monoclinic Ba2Al2Si3 in No. 12 by r2SCAN → unscreened Drude plasma energy 1.79 eV, smallest eigenvalue of the unscreened plasma frequency tensor 1.08 eV, first (lowest) plasmon energy 11.88 eV, αs (opaque sample) 58 %, visible transmittance T_vis at a film thickness of 10 nm 31 %, bandwidth of hyperbolic dispersion 0.00 eV
tetragonal Fr2VCl6 in No. 139 by r2SCAN+U+rVV10 shifted to the HSE06 gap → static index of refraction (electronic only) 1.87, electronic dielectric constant 3.51, n(589 nm) 1.96, long-wavelength refractive-index anisotropy 0.033, birefringence at 589 nm 0.042, direct absorption onset at α = 1 μm⁻¹ 2.67 eV
trigonal CsKNaSb in No. 164 by r2SCAN+rVV10 shifted to the HSE06 gap → static index of refraction (electronic only) 2.57, electronic dielectric constant 6.59, n(589 nm) 3.14, long-wavelength refractive-index anisotropy 0.058, birefringence at 589 nm 0.003, direct absorption onset at α = 1 μm⁻¹ 1.27 eV
monoclinic Sr5Au2N2 in No. 12 by r2SCAN+rVV10 → CIE 1976 lightness 68, color coordinate a* 0.00, b* value 12, CIE 1976 a,b chroma 12